DFT results

We ran RPBE on r²SCAN geometries on Mg impurity in ZrB₂ (P6/mmm, no. 191) (rich limits from the elemental reference phases or the onset of spontaneous vacancy formation, neglecting secondary compound phases) (remark: the same calculation in r2SCAN missed its lab check; may not be converged with the cell's size; this route is in doubt) and found that its equilibrium activation energy Q for diffusion via Zr vacancies in the Zr-rich limit, measured from its lowest-energy site is 10.38 eV and its equilibrium Ea for Zr-vacancy-assisted diffusion from the ground-state site, B-rich is 7.39 eV.